First-principles data

formula  symmetry  case  theory  remark  result
Pb3HfZrTiO9  P3m1  -1% biaxial strain in the (0001) plane  PET-MAD-S 1.6 (machine-learned potential)  -  energy relative to the unstrained cell 2.503 meV/atom; mean in-plane stress, positive in tension -2.950 GPa
moncheite (PtTe₂)  -  -1.5% biaxial strain in the (10-10) plane, other dimensions held  MACE-MPA-0 (machine-learned potential)  without LO-TO splitting  highest zone-center phonon frequency 162 cm⁻¹